First-principles data

AgCuBr6 in #149 by LAK (remark: doubtful: it includes the strain energy of another functional's geometry) => formation energy per atom -0.30 eV/atom
CaH2 in P42/mnm by r2SCAN+D3(BJ) => formation energy per atom -0.57 eV/atom; vs lab value: CaH2 (Pnma): formation enthalpy = -186.2 kJ/mol (298 K)